Compound, Symmetry, Case, Theory, Remark, Result, observed
single Zr_Si defect 1.5 Å beneath the Si-terminated CoSi2(111) surface, -, -, rev-vdW-DF2, this method missed its lab check on pure metals; the thin clean slab is slightly more stable with its upper planes slid, substitution energy of Zr for Si relative to bulk Zr and bulk Si 0.40 eV; E_segr from a like site at 6.1 Å depth to this site (negative if exothermic) -0.06 eV, -
gas-phase dissociative electron attachment e⁻ + Ti(NHMe)(OMe)3 → Ti(NHMe)(OMe)2 + OCH3⁻, -, -, ωB97M-V//ωB97X-D3(BJ), not checked against measurements, thermochemical onset at 0 K 2.43 eV, -
an interstitial N2 molecule in amorphous In-Zn oxide (In:Zn = 5:1), -, "at a site beside a void where it rests at charge 0 as an N2 molecule, with N bonded to no metal, and N bonded to no metal, Fermi level at the conduction band minimum, against N2 gas", HSE06 (relaxed in HSE06), a learned potential made the glass; not checked against measurements; without dispersion; one site in one model, energy required to form the defect in charge state 0 0.76 eV, -
the gas-phase ion-pair formation e⁻ + MoOBr2 → MoOBr⁺ + Br⁻ + e⁻, -, -, B2GP-PLYP-D3(BJ)//ωB97X-D3(BJ), not checked against measurements, thermochemical onset at 0 K 8.75 eV, -
adsorbed layer of Al atoms on Ir(211), -, 1.09 nm² cell, rev-vdW-DF2, -, "work function at a coverage of 16.4 per nm² 4.73 eV; mean net charge per adsorbate from Bader analysis, coverage 16.4 per nm² 1.03 e", -
"otherwise clean Si(001)-2×1, with its top two layers of Ge", -, "reaction H* + H* → H2(g) (recombinative desorption) at the two atoms of one dimer (Ge-H and Ge-H), 2.36 nm² cell", r²SCAN+rVV10, this method missed its lab check on barriers; a higher saddle may lie on the way; other bonds change too; the surface rearranged as it relaxed, activation barrier 1.99 eV; barrier for the back reaction of the adsorbed products 0.86 eV, -
F_O in amorphous In-Zn oxide (In:Zn = 2:1), -, "at an O site originally bonded to Zn at 2.07 Å, Zn at 2.10 Å, In at 2.17 Å, In at 2.32 Å, Fermi level at the conduction band minimum, against ½F2 and ½O2", HISS, a learned potential made the glass; not checked against measurements; one site in one model; includes a lasting rearrangement of the glass, energy required to form the defect in charge state -1 0.92 eV, -
B2 AuZn, -, -, r2SCAN meta-GGA, the lattice has imaginary phonons at 295 K in one or more functionals, unit-cell parameter a 3.149 Å, a = 3.152 Å (CsCl type (B2))
surface reaction CH3C(CH)O_ads → CH3C(C)O_ads + H_ads on single-crystal Ni(111), -, -, rev-vdW-DF2, not checked against measurements, "energy change of the surface reaction, each species adsorbed on its own -0.01 eV", -
amorphous 4:1:1 indium-gallium-zinc oxide, -, "O atom (bonded to 3 In and 1 Ga; 3.12 Å from the defect) at interstitial H (charge -1; as a hydroxyl; nearest metals Ga at 2.5 Å, In at 2.6 Å, In at 2.7 Å, Ga at 2.8 Å and In at 3.1 Å)", r2SCAN meta-GGA, "not checked against measurements; a learned potential made the glass; metals trap two of the electrons, and in HSE06 such forms are almost never as stable as charge +1; includes a lasting rearrangement of the glass; without the cell's charged background, about 0.2 eV higher per unit of positive charge; with the core hole its sign may differ", "initial-state contribution to the O 1s binding energy shift from the average over O atoms in the defect-free film -0.22 eV; O 1s BE shift (initial state only, same atom, defective minus pristine) -0.13 eV", -
the reaction MoO2F* → MoOF* + O* on Mo(111), -, -, harmonic transition-state theory on r²SCAN+rVV10//rev-vdW-DF2, the same calculation in rev-vdW-DF2 missed its lab check on barriers, log10 of the forward rate constant in s⁻¹ at 200 °C 1.2; log10 of the forward rate constant in s⁻¹ at 300 °C 3.3; log10 of the forward rate constant in s⁻¹ at 400 °C 4.8; base-10 logarithm of the per-site reverse rate constant in s⁻¹ at 300 °C and unit coverages 7.2, -
the gas-phase reaction In(MeCp)3 → In(MeCp)2 + MeCp, -, -, a collision-limit estimate on r²SCAN-D4//PBE0-D3(BJ), "not checked against measurements; a species has a lower, rearranged form", upper bound on log10(k∞/s⁻¹) at 200 °C 1.6; upper bound on log10(k∞/s⁻¹) at 300 °C 5.1; upper bound on log10(k∞/s⁻¹) at 400 °C 7.5, -
amorphous SiBCN with 8 at.% H (Si28B24N54C8H10 model), -, "reaction Si-C + NH3 → Si-NH2 + H-C of one molecule with one Si-C bond, at one 1.81 Å bond picked as typical, with the attacked Si bonded to 2 N and 2 C, and the leaving C to 2 B and 2 Si at angles of 81°, 104° and 132° to the bond, in the product", r²SCAN+rVV10, the glass is a bond-switching model; other bonds change too; the attacked bond doesn't fully break, partial charge of the attacked silicon from Bader analysis 2.97 e; QTAIM charge of the leaving C atom -2.27 e; q_Bader(N of the molecule) -1.50 e; net atomic charge of the transferred H from Bader analysis 0.11 e, -
"bare NiSi(010), in the setting Pnma, whose b is the shortest axis", -, "surface Ni atom (bonded to 4 Si, and to S of the adsorbate; 0.2 Å above the adsorbate-free surface's top heavy atom) beside intact adsorbed EtSH, coverage 0.89 per nm²", PBEsol ΔSCF on r²SCAN+rVV10 geometries, "its lab check passed, but had no case like this; the thin slab distorts; the surface is metastable, as it has a lower form; its calibration, in a metal, may not carry over; at best metastable, as a reacted form is lower", Ni 2p3/2 core-electron binding energy (CEBE) from EF on a scale anchored to one measured line 853.05 eV, -
H migration (outward) at TaSi2(10-12) (Si termination), -, "1.0 H atoms/nm², from its most stable site up to 2.15 Å deep to that on the surface", r²SCAN+rVV10 on rescaled rev-vdW-DF2 geometries, not checked against measurements, "energy barrier for the entire pathway, neglecting zero-point vibrational energy 0.15 eV", -
monoclinic hafnium oxide, P21/c, "C–Sn complex (C_O–Sn_Hf), charge +2, at a 3-fold site of O, C1 symmetry, local vibrational mode: the 3rd highest of 3", r2SCAN meta-GGA, "its lab check passed, but had no case like this", harmonic frequency 878 cm⁻¹; ω_harm (¹²C → ¹³C at the defect's C) 857 cm⁻¹; ¹⁸O-labelled mode wavenumber in the harmonic approximation (label replacing one ¹⁶O at 1.44 Å from the C of the defect) 869 cm⁻¹, -